With PBE+D3(BJ), we obtain for monoclinic AlGa$_5$P$_5$Sb (Cm) (remark: doubtful: it includes the strain energy of another functional's geometry) an energy of mixing from Ga5AlSb6 and Ga5AlP6 in the Cm structure of 33.52 meV/atom.